Simulation summary

When Ta₂MoTc (Fm3̄m, No. 225) is calculated with the RPA on formation and cohesion (on r2SCAN's orbitals), the RPA cohesive energy is 7.71 eV per atom and the formation energy in the random phase approximation is -0.356 eV per atom.
We ran the RPA on formation and cohesion (on r2SCAN's orbitals) on Li₂InO₂F (Pmmn, No. 59) and found that its RPA cohesive energy is 4.17 eV per atom.
We ran the RPA on formation and cohesion (on r2SCAN's orbitals) on BiScTe₃ (R3m, No. 160) and found that its RPA cohesive energy is 3.43 eV per atom and its formation energy in the random phase approximation is -0.805 eV per atom.
We ran the RPA on formation and cohesion (on r2SCAN's orbitals) on BaCa₂Sb₂ (P3̄m1, No. 164) and found that its RPA cohesive energy is 3.30 eV per atom and its formation energy in the random phase approximation is -1.23 eV per atom.
We ran the RPA on formation and cohesion (on r2SCAN's orbitals) on LiPdGa₂ (Fm3̄m, No. 225) and found that its RPA cohesive energy is 3.16 eV per atom and its formation energy in the random phase approximation is -0.543 eV per atom.
We ran the RPA on formation and cohesion (on r2SCAN's orbitals) on alpha-Li₂O and found that its RPA cohesive energy is 3.82 eV per atom and its formation energy in the random phase approximation is -2.047 eV per atom. Experimentally, it has a cohesive energy of 1168 kJ/mol (atomization energy of the solid, per formula unit) and a formation enthalpy of -2.058 eV/atom (fluorite type, 298 K).
We ran the RPA on formation and cohesion (on r2SCAN's orbitals) on Ti₂N (P3̄1m, No. 162) and found that its RPA cohesive energy is 5.91 eV per atom.
When tolovkite (IrSbS) (P213) is calculated with the RPA on formation and cohesion (on r2SCAN's orbitals), the RPA cohesive energy is 4.82 eV per atom and the formation energy in the random phase approximation is -0.59 eV per atom.
When Ca₃SbN (Pm3̄m, No. 221) is calculated with the RPA on formation and cohesion (on r2SCAN's orbitals), the RPA cohesive energy is 3.63 eV per atom and the formation energy in the random phase approximation is -1.20 eV per atom.
When Sc₆O₅ (C2/m, No. 12) is calculated with the RPA on formation and cohesion (on r2SCAN's orbitals), the RPA cohesive energy is 6.05 eV per atom and the formation energy in the random phase approximation is -2.79 eV per atom.
We ran the RPA on formation and cohesion (on r2SCAN's orbitals) on Fe₇Co (Im3̄m, No. 229) and found that its RPA cohesive energy is 4.28 eV per atom.
When Ba₃Si₆O₁₂N₂ (P3̄, No. 147) is calculated with the RPA on formation and cohesion (on r2SCAN's orbitals), the RPA cohesive energy is 6.05 eV per atom and the formation energy in the random phase approximation is -2.95 eV per atom.
When LiCuIn2Se4 (I-4) is calculated with the RPA on formation and cohesion (on r2SCAN's orbitals), the RPA cohesive energy is 3.18 eV per atom.